1. hydroxylated α-Al2O3(1-102), with 4.1 terminal OH and 4.1 bridging OH per nm², C atom (bonded to 3 H and C; 3.3 Å above the adsorbate-free surface's top heavy atom) of intact adsorbed acetylacetone (enol), coverage 0.82 per nm²: r2SCAN ΔSCF on r2SCAN+rVV10 geometries (remark: at best metastable, as a reacted form is lower) core-level C 1s binding energy (from the vacuum level of the adsorbate-free surface, calibrated to one measured line) 290.94 eV
2. β-Si3N4(0001) slab terminated by 6.0 NH2 and 6.0 NH per square nanometer of surface, C atom (in a molecule with no bond to the surface; bonded to 3 H and C; one of 3 alike) of intact adsorbed dicobalt hexacarbonyl tert-butylacetylene, areal coverage of 0.67 per square nanometer: PBEsol ΔSCF on r2SCAN+rVV10 geometries (remark: its lab check passed, but had no case like this) core-level C 1s binding energy (from the vacuum level of the adsorbate-free surface, calibrated to one measured line) 289.51 eV